PET-OMAD-S (machine-learned potential) run on tetragonal Mg₂ScPd₃ (P4/mmm, No. 123), -1.5% uniaxial strain along [110] (remark: without LO-TO splitting) finished: highest zone-center phonon = 291 cm⁻¹
PBEsol run on Cs2OsO2Br4 (C2/m) (remark: without LO-TO splitting) finished: highest zone-center phonon = 935 cm⁻¹
PET-OMat-S (machine-learned potential) run on MAX-phase Zr₂InN, -0.75% biaxial strain in the (0001) plane (remark: without LO-TO splitting) finished: highest zone-center phonon = 507 cm⁻¹
HSE06 run on hexagonal MoRu₅ (P-62m, No. 189) (remark: without LO-TO splitting) finished: highest zone-center phonon = 244 cm⁻¹
r2SCAN run on tetragonal Pd₂PtSn (P4/mmm, No. 123), -4.5% biaxial strain in the (001) plane (remark: without LO-TO splitting) finished: highest zone-center phonon = 234 cm⁻¹
PBEsol run on orthorhombic LiNCO (Cmcm, No. 63) (remark: without LO-TO splitting) finished: highest zone-center phonon = 2188 cm⁻¹
r2SCAN run on InAl4As2Sb3 (Cm), -1% uniaxial strain along [010] (remark: without LO-TO splitting) finished: highest zone-center phonon = 346 cm⁻¹
vdW-DF3-opt2 run on HfSn2Se6 (P-3m1) (remark: without LO-TO splitting) finished: highest zone-center phonon = 252 cm⁻¹
r2SCAN run on tetragonal Ti₃Si (I4/mmm, No. 139), on the lattice of Ti3Ge (remark: without LO-TO splitting) finished: highest zone-center phonon = 320 cm⁻¹
PBEsol run on tetragonal CaY₂SbN (P4/mmm, No. 123) (remark: without LO-TO splitting) finished: highest zone-center phonon = 408 cm⁻¹
PET-OMat-S (machine-learned potential) run on Sn5SSe2Te2 (R-3m) (remark: without LO-TO splitting) finished: highest zone-center phonon = 191 cm⁻¹
r2SCAN run on trigonal Ba₂SeH₂ (P-3m1, No. 164) (remark: without LO-TO splitting) finished: highest zone-center phonon = 754 cm⁻¹
LDA run on InGaTeS5 (P1) (remark: without LO-TO splitting) finished: highest zone-center phonon = 383 cm⁻¹
r2SCAN run on trigonal K₃HCl₂ (P-3m1, No. 164), +1.5% uniaxial strain along [11-20] (remark: without LO-TO splitting) finished: highest zone-center phonon = 626 cm⁻¹
rVV10 run on orthorhombic CoTeI (Pmmn, No. 59), +1.6% uniaxial strain along [100] (remark: without LO-TO splitting) finished: highest zone-center phonon = 227 cm⁻¹
PET-MAD-S 1.6 (machine-learned potential) run on chalcopyrite ZnSnAs₂, -1% biaxial strain in the (001) plane (remark: without LO-TO splitting) finished: highest zone-center phonon = 242 cm⁻¹